{"formula": "PtAl2", "sg": "Fm-3m", "case": "interstitial N, under 1 bar each of NH3 and H2, if no compound forms", "xc": "r²SCAN+rVV10 on rescaled r²SCAN geometries", "remark": "not checked against measurements; the lowest interstitial has a host atom off its site, which may take a high barrier to reach; in the undisturbed crystal it would dissolve less, bind to vacancies much more strongly and perhaps move faster; beyond the dilute limit, so only a formal value", "log10 of the nitrogen solubility (atoms per host atom) at 800 °C": -1.6}
{"formula": "clean RuAl(110)", "case": "ordered monolayer of the thiol C7H8S (R-SH → RS* + ½ H2, R = benzyl), 2-molecule cell, 3.19 molecules/nm²", "xc": "rev-vdW-DF2", "remark": "this kind of calculation missed its lab check; r2SCAN+rVV10's magnetism here may be an artefact; such changes were mostly too negative; a ring has leant over, and binds through its carbons", "work function change upon coating [eV]": -1.37}
{"formula": "hydroxylated wurtzite ZnO(0001), with 5.6 bridging OH per nm²", "case": "surface Zn atom (bonded to 4 O, and to F of the adsorbate; 1.1 Å below the adsorbate-free surface's top heavy atom) beside intact adsorbed ClF3, coverage 0.92 per nm²", "xc": "r²SCAN ΔSCF on r²SCAN+rVV10 geometries", "remark": "its lab check passed, but had no case like this; the slab has an unscreened polarization field; partly dissociated, with a bond stretched by over 18%; at best metastable, as a reacted form is lower; a bond of the surface opens", "final-state component of the Zn 2p3/2 CLS (referenced to the substrate line) [eV]": 0.40}
{"formula": "amorphous Ga-Zn oxide (Ga:Zn = 1:2)", "case": "Zn atom (bonded to 4 O; 2.56 Å from the defect) at interstitial H (charge -1; as a hydroxyl; nearest metals Zn at 2.4 Å, Zn at 2.6 Å, Zn at 2.6 Å, Zn at 2.6 Å and Zn at 2.7 Å)", "xc": "LAK on r²SCAN geometries", "remark": "such values missed their lab check; a learned potential made the glass; metals trap two of the electrons, and in HSE06 such forms are almost never as stable as charge +1; includes a lasting rearrangement of the glass; the sign means little, as η is near 1", "C_Q(⁶⁷Zn) [MHz]": -25.1}
{"formula": "a-InGaO (In:Ga = 2:1)", "case": "O atom (bonded to 1 In and 2 Ga; to 2 In and 2 Ga without the defect; 2.84 Å from the defect) at interstitial H (charge -1; as a hydroxyl; nearest metals Ga at 2.4 Å, In at 2.6 Å, Ga at 2.8 Å, In at 3.0 Å and In at 3.1 Å)", "xc": "HSE06 on r²SCAN geometries", "remark": "such values missed their lab check; a learned potential made the glass; metals trap two of the electrons, and in HSE06 such forms are almost never as stable as charge +1", "¹⁷O NMR quadrupolar coupling parameter C_Q [MHz]": 4.72}
{"formula": "a-GaZnO (Ga:Zn = 2:1)", "case": "O atom (bonded to 1 Ga and 3 Zn at 1.84 to 2.27 Å), melt-quench model no. 8, without defects", "xc": "r²SCAN with semicore states", "remark": "such values missed their lab check; a learned potential made the glass", "¹⁷O NMR quadrupolar coupling parameter C_Q [MHz]": 2.65}
{"formula": "homogeneous gas-phase protolytic reaction between RuH2F3 and H2 producing RuH3F2 and HF", "xc": "ωB97M-V//ωB97X-D3(BJ)", "remark": "this method missed its lab check on transition metals' reaction enthalpies; a species has a lower, rearranged form; a species is a high-lying doublet, not what would really form", "ΔH of reaction at 298 K [kJ mol⁻¹]": -149.8, "ΔG_rxn (100 °C, 1 bar) [kJ mol⁻¹]": -160.2, "ΔG_rxn (200 °C, 1 bar) [kJ mol⁻¹]": -163.1, "ΔG_rxn (300 °C, 1 bar) [kJ mol⁻¹]": -165.9, "ΔG_rxn (400 °C, 1 bar) [kJ mol⁻¹]": -168.7}
{"formula": "tetragonal SrTiO3", "sg": "I4/mcm", "case": "mercury substituting for titanium (Hg_Ti), N↑ − N↓ equivalent to 1 μB at q = -1 and 0 μB at q = -2", "xc": "HISS", "remark": "one charge is never the lowest (negative U); the carrier changes its orbital on the way; depends on the cell's size; may include a distortion of the host itself; such barriers missed their lab check, and real ones can be far lower", "classical barrier to electron trapping by the defect in charge state -1, from configuration-coordinate curves [eV]": 0.48, "ΔEb for e⁻ capture (Marcus), initial charge state -1 [eV]": 0.51, "Marcus hole-capture barrier, q = -2 [eV]": 0.00}
{"formula": "initially bare diamond(100), with symmetric dimers (2×1), after adsorbing 4.0 HCl per nm²", "case": "1.01 nm² cell", "xc": "r²SCAN+rVV10", "remark": "from a provisional projection; r2SCAN+rVV10's magnetism here may be an artefact", "mean H-C ICOHP for added H bonded to 1 C [eV]": -8.33, "mean ICOBI per H–C bond, added H with 1 C neighbors": 0.90}
{"formula": "Al3Sc", "sg": "Pm-3m", "case": "substitutional Mg on the Sc sublattice at an anti-phase boundary on (111), displacement vector 1/2[1-10], relative to its bulk site", "xc": "RPBE on rescaled r²SCAN geometries (VASP)", "remark": "not checked against measurements; the reference site may not be converged", "site energy ΔE with a coordination shell of 11 Al and 1 Sc, 1.2 Å from the central plane of the planar defect [eV]": -0.429, "site energy ΔE for 12-fold Al coordination, 3.5 Å from the central plane of the planar defect [eV]": -0.157}
{"formula": "monoclinic Ga2O3", "case": "indium–calcium defect pair (In_Ga–Ca_Ga), charge 0, spin 1/2, on the Ga site with 6 O at a mean 2.00 Å and the Ga site with 6 O at a mean 2.00 Å, about C1 symmetry, nucleus: In with 6 O at 2.08 to 2.21 Å, part of the defect, 5.03 Å from the atom with the most spin", "xc": "HSE06 hybrid DFT", "NQCC of ¹¹⁵In [MHz]": 138, "quadrupolar asymmetry parameter ηQ": 0.34, "spin-up minus spin-down electron count in the atom's Voronoi cell [electrons]": 0.000}
{"formula": "C on Te's site beside a vacancy of Te across the layer in free-standing monolayer 2H-MoTe2", "xc": "r²SCAN+rVV10", "remark": "not checked against measurements", "formation energy when neutral (from graphite and solid Te) [eV]": 3.61}